Relaxed structures from a DFT study of the aqueous oxidation of the Si-Ge bond of SiH2(GeH3)-GeH3 (a cluster model of SiGe) by Br2; 3 further explicit waters, one-step oxidation

They can include metastable forms and fragments. Learned potentials proposed many of the starting structures.

The reactants' complex (2 Br, 2 Ge, 14 H, 3 O and 1 Si atoms, singlet), relaxed in B3LYP-D4 in a continuum of water:
22
pbc="F F F"
Ge -0.557 -2.38 0.695
Si 1.481 -1.14 0.542
Ge 1.361 0.748 2.002
Br -3.513 -0.419 0.549
Br -5.632 0.765 0.547
O 1.932 2.31 -1.403
O -0.74 1.595 -1.174
O -1.224 -0.58 -2.808
H -0.826 -2.999 2.078
H -0.806 -3.415 -0.417
H -1.705 -1.293 0.498
H 1.678 -0.73 -0.871
H 2.597 -2.042 0.936
H 1.468 0.283 3.468
H 2.504 1.743 1.713
H 0.016 1.477 1.818
H 2.407 1.519 -1.702
H 2.291 2.481 -0.517
H 0.211 1.852 -1.228
H -0.902 1.462 -0.227
H -1.039 0.152 -2.172
H -1.004 -1.39 -2.326

The products' complex (2 Br, 2 Ge, 14 H, 3 O and 1 Si atoms, singlet), relaxed in B3LYP-D4 in a continuum of water:
22
pbc="F F F"
Ge 3.05 -0.774 0.514
Si 1.744 1.152 1.045
Ge -0.214 -0.627 -2.459
Br 1.193 1.225 -2.952
Br -2.178 2.938 0.519
O 0.15 0.781 0.689
O -3.455 -0.076 0.482
O -1.321 -1.254 1.013
H 3.312 -0.894 -0.998
H 2.321 -2.047 0.99
H 4.409 -0.693 1.241
H 1.864 1.47 2.493
H 2.151 2.354 0.277
H -0.428 -1.316 -3.812
H 0.576 -1.481 -1.468
H -1.495 -0.023 -1.884
H -2.263 -0.812 0.793
H -0.527 1.513 0.625
H -3.169 0.874 0.446
H -3.761 -0.287 -0.416
H -1.325 -1.538 1.944
H -0.637 -0.484 0.917

A reactant or product on its own (1 Br, 1 Ge, 5 H and 1 Si atoms, singlet), relaxed in B3LYP-D4 in a continuum of water:
8
pbc="F F F"
Ge 1.24 0.111 0.004
Si -1.129 -0.087 0.22
Br -2.032 -0.297 -1.865
H 1.877 0.254 1.399
H 1.792 -1.147 -0.69
H 1.569 1.352 -0.845
H -1.766 1.111 0.814
H -1.551 -1.297 0.963
